the reaction Rh(Me-amd)(CO)2* → Rh(CO)2* + Me-amd* on Rh(111) precovered with 5.1 C2H5 per nm² (1.57 nm² cell, Me-amd: N,N'-dimethylacetamidinate) was studied in harmonic transition-state theory on rev-vdW-DF2 (remark: this method missed its lab check on clean surfaces' barriers; any barrier to entering the layer is left out; no saddle, and the path may rise further; may be too fast, as any rise to the separated fragments isn't counted), where its log10 of the probability of reaction per impinging gas molecule at 300 °C, provided the layer does not block it equals -7.9.

Within binary-encounter-Bethe (BEB) theory on G0W0 levels//ωB97X-D3(BJ), gaseous ReO2F2 (name: difluorodioxorhenium) (remark: not checked against measurements) is found to have an electron-impact TICS at 100 eV of 9.44 Å², an electron-impact TICS at 200 eV of 8.46 Å², an electron-impact TICS at 500 eV of 5.49 Å² and an electron-impact TICS at 1000 eV of 3.47 Å².